Calculated properties

Q: What does r2SCAN give for La₂Ni₆AlSi (space group C2/m, #12)?
A: The worst-axis ρ_0λ is 22.6 ×10⁻¹⁶ Ω m².